Calculated properties

r2SCAN run on cubic Sc2O3 (Ia-3), Al on Sc's site next to a vacancy of Sc, charge 0, C1 symmetry finished: average Al–O bond length over 2 bonds to the defect Al = 1.817 Å, d(O–O) at the defect = 1.333 Å, total spin magnetic moment = 1 Bohr magnetons